Simulation summary

Crystal & Space group & Case & Method & Energy relative to the R3m phase [meV atom⁻¹] \\
\hline
4H-SiC & P63mc & started as P63mc & GFN1-xTB (tight binding) & 8.11 \\